formula; space group; system; theory; remark; result
HfZrTi6Si8; Cmmm; -; MACE-MPA-0 (machine-learned potential); -; highest zone-centre vibration of the computed cell 377.8 cm⁻¹
Pb4SSe3; Pm-3m; -; PBE; -; highest zone-centre vibration of the computed cell 86.71 cm⁻¹
GeSi; P2_1; -; PBEsol; -; "highest zone-centre vibration of the computed cell 472.2 cm⁻¹; energy of mixing from Ge and Si in the P43212 structure 24.64 meV/atom"
lanthanum hafnium oxide pyrochlore; -; -; MACE-MPA-0 (machine-learned potential); -; highest zone-centre vibration of the computed cell 718.1 cm⁻¹
CuPt-ordered AsGa2P; -; -; PBE; -; highest zone-centre vibration of the computed cell 358.2 cm⁻¹
AsIn2Sb; P-4m2; -; PBE+D3(BJ); -; "highest zone-centre vibration of the computed cell 198.4 cm⁻¹; energy of mixing from InSb and InAs in the F-43m structure 21.32 meV/atom"
C3Ge4Si; P-43m; -; PBE; -; "highest zone-centre vibration of the computed cell 602.4 cm⁻¹; energy of mixing from Si5C3 and Ge5C3 in the P-43m structure 48.46 meV/atom"
Ca6GeO2Sn; Fm-3m; -; PBEsol; -; "highest zone-centre vibration of the computed cell 368.5 cm⁻¹; energy of mixing from Ca3SnO and Ca3GeO in the Pm-3m structure 4.449 meV/atom"
HfSSeSi2Zr; P4mm; -; r2SCAN+rVV10; -; highest zone-centre vibration of the computed cell 413.1 cm⁻¹
I4PbSn; P2/m; -; PBE+D3(BJ); -; "highest zone-centre vibration of the computed cell 128.8 cm⁻¹; energy of mixing from PbI2 and SnI2 in the P-3m1 structure 0.399 meV/atom"
α-gallia; R-3c; -; PBEsol; -; highest zone-centre vibration of the computed cell 669.3 cm⁻¹
Al3As4Ga; P-43m; -; r²SCAN; -; "highest zone-centre vibration of the computed cell 381.7 cm⁻¹; energy of mixing from GaAs and AlAs in the F-43m structure 3.005 meV/atom"
GeSi5Sn2; P1; -; GFN1-xTB (tight binding); -; "highest zone-centre vibration of the computed cell 493.8 cm⁻¹; energy of mixing from Sn3Si5 and Ge3Si5 in the Cm structure -58.75 meV/atom"
BST 50/50; Fm-3m; -; LDA; -; highest zone-centre vibration of the computed cell 811.5 cm⁻¹
Al4La3O12Y; Im-3m; -; PBEsol; -; highest zone-centre vibration of the computed cell 759.9 cm⁻¹
germanium oxide; P6_322; -; PBE; -; highest zone-centre vibration of the computed cell 1030 cm⁻¹
AlAsGaSb; Pmm2; -; PET-OMat-S (machine-learned potential); -; "highest zone-centre vibration of the computed cell 330.3 cm⁻¹; energy of mixing from Al2SbAs and Ga2SbAs in the P-4m2 structure 1.503 meV/atom"
B2CS; -; 2D form; SevenNet-l3i5 (machine-learned potential); -; highest zone-centre vibration of the computed cell 816.5 cm⁻¹
BaCaZrTiO6; F-43m; -; rigid-ion Morse (force field); -; highest zone-centre vibration of the computed cell 919.1 cm⁻¹
Rb2SnBr3Cl3; Fmm2; -; r2SCAN+D3(BJ)-ATM; -; highest zone-centre vibration of the computed cell 299.0 cm⁻¹
zinc-blende aluminium phosphide; F-43m; -; PBE+rVV10L; -; highest zone-centre vibration of the computed cell 429.6 cm⁻¹
Al6AsP5; Cm; -; GFN1-xTB (tight binding); -; "highest zone-centre vibration of the computed cell 393.6 cm⁻¹; energy of mixing from AlP and AlAs in the F-43m structure -16.87 meV/atom"
barium diiodide; Pnma; -; LDA; -; highest zone-centre vibration of the computed cell 119.6 cm⁻¹
CdSeTeZn; P3m1; -; PBEsol; -; highest zone-centre vibration of the computed cell 192.7 cm⁻¹
GePb3S4; -; 2D form; SevenNet-l3i5 (machine-learned potential); -; highest zone-centre vibration of the computed cell 296.8 cm⁻¹
Br2Cd3Cl2F2; Fmmm; -; PBEsol+D3(BJ); -; highest zone-centre vibration of the computed cell 541.1 cm⁻¹
MgO8SiSnZn3; R3m; -; r2SCAN+D3(BJ)-ATM; -; "highest zone-centre vibration of the computed cell 790.7 cm⁻¹; energy of mixing from Mg4SnSiO8 and Zn4SnSiO8 in the F-43m structure -2.202 meV/atom"
Cd4SSe3; P-43m; -; Stillinger-Weber (force field); -; "highest zone-centre vibration of the computed cell 344.4 cm⁻¹; energy of mixing from CdS and CdSe in the F-43m structure 3.546 meV/atom"
thallium arsenic selenide; R3m; -; PBE; -; highest zone-centre vibration of the computed cell 230.8 cm⁻¹
AsIn4Sb3; P-43m; -; PBE+D3(BJ); doubtful; highest zone-centre vibration of the computed cell 188.7 cm⁻¹
aluminium arsenide; C2/m; -; LDA; -; highest zone-centre vibration of the computed cell 401.6 cm⁻¹
MgO4Zn3; Pm-3m; -; MACE-MPA-0+D3(BJ) (machine-learned potential); -; "highest zone-centre vibration of the computed cell 465.1 cm⁻¹; energy of mixing from MgO and ZnO in the Fm-3m structure -3.843 meV/atom"